Q: What does HSE06 (relaxed in HSE06) + transition-state theory with r2SCAN prefactors give for low-density a-InGaZnO$_{4}$ containing one V_O, ρ = 4.75 g cm⁻³ (mean of the values at the individual sites) (remark: a learned potential made the glass; not checked against measurements)?
A: The log10 vacancy hopping rate [s⁻¹], lowest-E$_{a}$ jump, charge +2, 100 °C is 2.7, the log10 vacancy hopping rate [s⁻¹], lowest-E$_{a}$ jump, charge +2, 250 °C is 5.6 and the log10 vacancy hopping rate [s⁻¹], lowest-E$_{a}$ jump, charge +2, 400 °C is 7.2.

Q: What does r2SCAN+rVV10 give for an isolated Zr adatom on siloxane-terminated α-quartz SiO$_{2}$(0001) (remark: this method missed its lab check on barriers; the search for paths was incomplete)?
A: The hopping diffusion barrier E$_{hop}$ along the lowest-barrier direction is 0.132 eV and the surface migration energy by the hopping mechanism, second easiest direction is 0.155 eV.

Task: estimate the rev-vdW-DF2 result for the reaction Ta((CH3)3CN)(N(CH3)2)3(NH3)* → Ta((CH3)3CN)(N(CH3)2)2(NH3)* + N(CH3)2* on N-terminated ε-TaN(10-11) (remark: this method missed its lab check; a pose with a barely broken bond is lower).
Answer: E$_{TS}$ − E$_{IS}$, with the adsorbed reactant as initial state 0.00 eV

Q: What does r2SCAN+rVV10 give for a surface Hf atom (bonded to 5 O and H, and to 2 C of the adsorbate; 0.8 Å below the adsorbate-free surface's top heavy atom) beside intact adsorbed ZnEt2 on bare, unpassivated (001) surface of the monoclinic polymorph of HfO$_{2}$ (θ = 0.95 nm⁻²) (remark: the surface is metastable, as it has a lower form)?
A: The Hf-O bond length (min) is 2.00 Å, the maximum Hf–O bond length is 2.39 Å, the Hf–H bond length is 2.34 Å, the smallest r(Hf–C) to the adsorbed species is 2.45 Å and the longest surface–adsorbate Hf–C bond is 2.79 Å.

Q: What does PBEsol (partly with r2SCAN force constants) + T-matrix and Boltzmann transport give for Co on Al's site in wurtzite AlN (P63mc) (charge +1, 5 unpaired electrons, no free-carrier scattering, 1e20 defects/cm³, averaged over directions) (remark: the same calculation in r2SCAN missed its lab check on dopants that give free carriers; the defect's scattering is probably a little low; leaves out scattering by the defect's spin or reorientation)?
A: The lattice thermal conductivity κ$_{L}$ at room temperature including only the force-constant perturbation of the defect is 246 W/(m K).

Q: What does DFT-r2SCAN give for V_O near the a-Al$_{2}$O$_{3}$/bixbyite-In$_{2}$O$_{3}$(001) interface (d$_{int}$ = 0.1 Å (in a-Al$_{2}$O$_{3}$, from interface #1)) (remark: one site in one model; a metastable level in HSE06; includes a wider rearrangement of the stack; the same calculation in HSE06 missed its lab check)?
A: The ε(+1/0) − E$_{VBM}$ of bixbyite In$_{2}$O$_{3}$ is 1.47 eV.

Task: estimate the DD-PBE0 on HSE06 geometries result for a manganese atom occupying an aluminum lattice site in α-aluminum oxide (charge 0, spin 2, about C1 symmetry, nucleus: O with 3 Al at 1.88 to 2.01 Å and 1 Mn at 1.95 Å, 1.95 Å from the atom with the most spin).
Answer: ¹⁷O isotropic hyperfine coupling constant 1.78 MHz, ¹⁷O anisotropic hfi parameter (A∥ − a)/2 1.72 MHz, electric quadrupole interaction constant eQV_zz/h of O-17 2.82 MHz and N↑ − N↓ in the atom's Voronoi cell -0.015 electrons

Q: What does r2SCAN+rVV10 give for an O atom (in ClMoO2; bonded to Mo, and to Y of the surface) of reacted MoO2Cl2 (split into ClMoO2 (on O and Y) and Cl (on Y)) on fluorinated bixbyite Y2O3(111), with 3.1 bridging F per nm² (coverage 0.52 per nm²) (remark: other products may be lower)?
A: The O–Mo bond length is 1.72 Å, the O–Y bond length to the surface is 2.55 Å and the vertical offset Δz from the highest non-H atom of the pre-adsorption surface is 1.4 Å.

Task: estimate the DFT-HSE06 result for substitutional gold in cubic diamond (carbon) (charge +2, spin 1/2, about C3v symmetry, nucleus: Au with 7 C at 1.89 to 2.54 Å, part of the defect, 1.89 Å from the atom with the most spin) (remark: transition-metal guests' couplings missed their lab check; the orbital term is left out, and may be large).
Answer: principal component of the ¹⁹⁷Au HFC tensor with the smallest absolute value 38.7 MHz, middle-magnitude ¹⁹⁷Au hyperfine A-tensor eigenvalue -79.3 MHz, largest-magnitude ¹⁹⁷Au hyperfine A-tensor eigenvalue -79.3 MHz and core-polarization term of ¹⁹⁷Au A$_{iso}$ -6.11 MHz

Task: estimate the r2SCAN molecular dynamics result for one impact of a neutral 5 eV H atom on isolated h-BN monolayer (impinging along the normal, aimed 0.1 Å from the highest B, with the line 0.10 Å from an B atom and 1.38 Å from an N atom at the top, surface at 0 K, depths below the host's highest atom (above it negative)) (remark: one trajectory, not a mean).
Answer: increase in potential energy at t = 0.3 fs -0.04 eV, increase in potential energy at t = 2.3 fs -0.01 eV, increase in potential energy at t = 4.4 fs 0.23 eV, increase in potential energy at t = 7 fs 4.08 eV, increase in potential energy at t = 7.4 fs 4.79 eV and increase in potential energy at t = 10.5 fs 0.51 eV

Q: What does DFT-r2SCAN give for a cadmium atom occupying a zirconium lattice site in monoclinic zirconium dioxide (net spin moment: 0 μB for charge 0, 1 μB for charge -1) (remark: one charge is never the lowest (negative U); one vibration describes it poorly; such values missed their lab check)?
A: The effective mode energy in charge state 0, one-dimensional 0/-1 configuration coordinate is 77 meV and the effective mode energy in charge state -1, one-dimensional 0/-1 configuration coordinate is 25 meV.

Q: What does RPBE on rescaled r2SCAN geometries give for brittle cleavage along a (111) sheet of Bi solutes occupying Rh lattice sites in Rh (rhodium metal) (Fm$\bar{3}$m, cubic) (Bi areal density 4.0 nm⁻², i.e. 1 per 4 in-plane primitive cells, uncharged cell, interlayer spacing 2.19 Å at the cut) (remark: not checked against measurements)?
A: The relaxed W$_{sep}$ (total for the two surfaces) is 2.28 J/m2.

Q: What does rev-vdW-DF2 give for the band of the Ge-N stretch of NH2 bonded to Ge (mixed with the wag of NH2 bonded to Ge; one mode per cell) at the reacting site after the step NH3(g) → NH2* + H* (at the two atoms of one dimer (bare Ge and bare Ge)) on otherwise H-covered Si(001)-2×1 (2.4 nm² cell) (remark: the product may have lower forms)?
A: The average length of the stretching bonds is 1.875 Å.

Task: estimate the PBEsol ΔSCF on r2SCAN+rVV10 geometries result for an O atom (bonded to C and Si, and to W of the surface; one of 2 alike) of intact adsorbed Si(OEt)4 on uncovered (110) face of tungsten (θ = 0.88 nm⁻²) (remark: its lab check passed, but had no case like this; partly dissociated, with a bond stretched by over 18%; at best metastable, as a reacted form is lower).
Answer: O 1s BE (vs. E$_{F}$, one-point calibration to experiment) 532.30 eV

Q: What does RPBE give for a C dangling bond (backed by three Si) near the interface of SiO2 on the polar faces of 4H-SiC (0.8 Å into the 4H-SiC from interface 2, the C face, (000-1), of 4H-SiC against SiO2, total charge 0, reaction: C• + NH3 → C-NH2 + H) (remark: one path at one site in one model; not checked against measurements)?
A: The ΔE$_{IS}$ vs. DB⁰ + NH$_{3}$(g) is 1.78 eV, the apparent activation energy relative to the separated neutral dangling bond and gas-phase NH$_{3}$ is 3.50 eV and the final-state energy relative to the isolated neutral dangling bond and gas-phase NH$_{3}$ is 2.83 eV.

Task: estimate the ωB97M-V/C-PCM//B3LYP-D4 result for the solution-phase reaction H$_{2}$O$_{2}$ + Ge(OH)(OGeH$_{3}$)$_{3}$ → Ge(OH)(OOH)(OGeH$_{3}$)$_{2}$ + GeH$_{3}$(OH) (solvent: water) (1 M undissociated species in pure water, implicit solvent only) (remark: checked against only a few measurements).
Answer: ΔG$_{rxn}$ at 25 °C 18.5 kJ mol⁻¹